First-principles data

formula	symmetry	method	remark	ΔE_f [eV per atom]
In2Cu2NiCo3	#69	r²SCAN+rVV10	doubtful: it relaxed to a cell whose proportions differ from the given one's by over 8%	0.1
ZnCd2Mg2Se5	#44	optB86b-vdW	doubtful: it includes the strain energy of another functional's geometry	-0.9
Pb5SSe2Te2	R3m	LDA	doubtful: it includes the strain energy of another functional's geometry	-0.5
Cd5STe4	#44	GGA-PBEsol	-	-0.4
Zn3CuTe4	#215	r²SCAN	-	-0.4